r2SCAN with semicore states run on InGaZnO4 in the amorphous state, O atom (bonded to 1 In, 1 Ga and 1 Zn at 1.81 to 2.10 Å), defect-free, quenched sample 3 (remark: such values missed their lab check; a learned potential made the glass) finished: quadrupole coupling C_Q of ¹⁷O = 4.97 MHz
HSE06 on r2SCAN geometries run on a-In-Ga-O (cation ratio In:Ga = 1:2), O atom (bonded to 3 Ga at 1.79 to 2.00 Å), defect-free, quenched sample 2 (remark: such values missed their lab check; a learned potential made the glass) finished: quadrupole coupling C_Q of ¹⁷O = 4.50 MHz